When Ba2NCl (R-3m, #166) is calculated with LAK (remark: doubtful: it includes the strain energy of another functional's geometry), the formation enthalpy is -1.59 eV per atom.

We ran LAK on ScMgNO (P4/mmm, #123) and found that its formation enthalpy is -2.48 eV per atom.

We ran MACE-MPA-0 (machine-learned potential) on Ag3Pt5 (Amm2) and found that its formation enthalpy is 0.07 eV per atom.

When MoTaCN (Imm2, #44) is calculated with PBEsol, the formation enthalpy is -0.74 eV per atom.

When Li5AuO4 (lithium gold oxide) (C2/m, #12) is calculated with r2SCAN+D3(BJ) (remark: doubtful: it includes the strain energy of another functional's geometry), the formation enthalpy is -1.71 eV per atom.

When Al5InP4Sb2 (P3m1, #156) is calculated with PBEsol, the formation enthalpy is -0.30 eV per atom.

When ordered GaAlTe1.5S1.5 (Cm, #8) is calculated with vdW-DF-C09, the formation enthalpy is -0.68 eV per atom.

We ran SevenNet-0 (machine-learned potential) on Sc3PdGa3Ge2 (P-62m) and found that its formation enthalpy is -0.77 eV per atom.

We ran MACE-MPA-0 (machine-learned potential) on Ba4Cd2BiAs3 (Cm) and found that its formation enthalpy is -0.88 eV per atom.

We ran optB86b-vdW on Mo6CuAg intermetallic (Pm-3, #200) (remark: doubtful: it includes the strain energy of another functional's geometry) and found that its formation enthalpy is 0.28 eV per atom.

We ran PBEsol on ordered AlP0.4As0.6 (R3m, #160) and found that its formation enthalpy is -0.49 eV per atom.

We ran r²SCAN on ordered Cd0.5Mg0.5S0.25Se0.75 (Amm2, #38) and found that its formation enthalpy is -1.14 eV per atom.

We ran MS2 on Cu2Ba2STe2 (C2/m, #12) (remark: doubtful: it includes the strain energy of another functional's geometry) and found that its formation enthalpy is -1.16 eV per atom.

When Sc2Ru4ZnGa (P4/mmm) is calculated with r2SCAN+rVV10 (remark: doubtful: it includes the strain energy of another functional's geometry), the formation enthalpy is -0.31 eV per atom.

We ran r²SCAN on Ta2RuAl3 intermetallic (P63/mmc, #194) and found that its formation enthalpy is -0.50 eV per atom.

We ran MS-PBEl on MgInGa4O8 (magnesium indium gallium oxide) (F-43m, #216) and found that its formation enthalpy is -1.77 eV per atom.

When Sr2CuAgF8 (strontium copper silver fluoride) (Fmmm, #69) is calculated with r²SCAN, the formation enthalpy is -2.92 eV per atom.

We ran MACE-MPA-0 (machine-learned potential) on Al5In2P4As3 (R3m, #160) and found that its formation enthalpy is -0.43 eV per atom.

When Ta2CrRu intermetallic (P4/mmm, #123) is calculated with PBEsol, the formation enthalpy is -0.28 eV per atom.

When hafnium disilicide (P6222, #180) is calculated with MACE-MPA-0 (machine-learned potential), the formation enthalpy is -0.45 eV per atom.

When TiMoPd intermetallic (P4/nmm, #129) is calculated with HSE06, the formation enthalpy is -0.49 eV per atom.

We ran LDA on Hf3AlN2 (hafnium aluminum nitride) (Immm, #71) (remark: doubtful: it includes the strain energy of another functional's geometry) and found that its formation enthalpy is -1.11 eV per atom.

When Sr3Ag2Zn2P4 (strontium silver zinc phosphide) (P-3m1, #164) is calculated with PBEsol, the formation enthalpy is -0.73 eV per atom.

When LiTl2GaF6 (lithium thallium gallium fluoride) (P-3m1, #164) is calculated with MS2 (remark: doubtful: it includes the strain energy of another functional's geometry), the formation enthalpy is -2.22 eV per atom.

We ran SevenNet-l3i5 (machine-learned potential) on LaRh2Zn3 intermetallic (P6/mmm, #191) and found that its formation enthalpy is -0.60 eV per atom.

We ran HSE06 on CsInBiH (P3m1) and found that its formation enthalpy is -0.30 eV per atom.

We ran r²SCAN on IrPtGe (iridium platinum germanide) (F-43m, #216) and found that its formation enthalpy is -0.29 eV per atom.

When ordered ZnS0.5Te0.5 (R3m, #160) is calculated with PET-MAD-S 1.6 (machine-learned potential), the formation enthalpy is -0.73 eV per atom.

When RhPdZn2 intermetallic (P4/mmm, #123) is calculated with PET-OMAD-S (machine-learned potential), the formation enthalpy is -0.53 eV per atom.

We ran LDA on ZrBiSe (zirconium bismuth selenide) (Immm, #71) and found that its formation enthalpy is -0.84 eV per atom.

When Mo3ZrC2N2 (Pmmm, #47) is calculated with HSE06 (remark: doubtful: it includes the strain energy of another functional's geometry), the formation enthalpy is -0.30 eV per atom.

When HfTaN2 (hafnium tantalum nitride) (P63/mmc, #194) is calculated with PBEsol, the formation enthalpy is -1.49 eV per atom.